{"compound": "ordered Al0.5Ga0.5As", "space_group": "Cm", "system": "(010) facet, 9.9 Å film", "method": "HSE06@PBE", "electron affinity [eV]": 3.65}